crystal & space group & theory & result \\
\hline
rhombohedral Cl6 Ga1 Rb2 Y1 & R-3, #148 & r²SCAN+rVV10 & average Bader charge of Rb 0.89 e; average Bader charge of Y 2.16 e; average Bader charge of Ga 0.76 e; average Bader charge of Cl -0.78 e \\
rhombohedral Li4 S8 Sn3 & R-3m, #166 & r2SCAN & average Bader charge of Li 0.89 e; average Bader charge of Sn 1.73 e; average Bader charge of S -1.10 e \\
RbKAgH3 & P21/m & r2SCAN & average Bader charge of Rb 0.80 e; average Bader charge of K 0.80 e; average Bader charge of Ag 0.06 e; average Bader charge of H -0.55 e \\
tetragonal Ga4 Ir1 Pd3 Sr2 & P-4m2, #115 & r2SCAN & average Bader charge of Sr 1.41 e; average Bader charge of Ir -1.11 e; average Bader charge of Pd -0.91 e; average Bader charge of Ga 0.25 e \\